First-principles data

Y$_4$Si$_3$ (I$\bar{4}$3d, no. 220), dilute Pt solute
functional: DFT-r2SCAN
heat of solution of platinum on the silicon sublattice: -1.50 eV
E$_{sol}$(Pt_Si) at the solubility limit: 0.77 eV
volume change per Pt atom substituting for Si: -1.3 Å³